crystal	symmetry	system	functional	result
ZrSi2	Cmcm	S trapped at a vacancy of Zr, S next to 2 Si and 5 Zr, host Si displaced off the lattice sites	r²SCAN	minimum S-Si distance 2.44 angstrom; minimum S-Zr distance 2.67 angstrom; S offset from the closest perfect-lattice Si position (a vacancy) 0.11 angstrom; off-centre distance of S from the nearest Zr vacancy site 2.9 angstrom
orthorhombic IrSi	Pnma, No. 62	bound S–vacancy pair, with the vacancy on the Ir site,, S coordinated by 4 Si and 1 Ir	r²SCAN	minimum S-Si distance 2.19 angstrom; minimum S-Ir distance 2.35 angstrom; S offset from the closest perfect-lattice Ir position (a vacancy) 0.64 angstrom